1. amorphous SiO2 with 4.1 Si-CH3 per nm², band of the symmetric C-H stretch of CH3 bonded to Si (6 modes per cell), 1.5 nm² supercell: r2SCAN+rVV10 (remark: one small patch, and a learned potential made the glass) average bond length for the stretching mode 1.093 Å, interatomic force constant along the bond axis, from the Cartesian Hessian 30.4 eV/Å²
2. otherwise H-covered Si(110), band of the Si-H stretch of SiH2 bonded to Cl and Ge (2 modes per cell) at the reacting site before the step SiH2Cl* → SiH* + HCl(g) (at two bonded surface atoms (Ge-SiH2Cl and Ge-H)), 1.3 nm² cell: r2SCAN+rVV10 average bond length for the stretching mode 1.480 Å, interatomic force constant along the bond axis, from the Cartesian Hessian 17.1 eV/Å²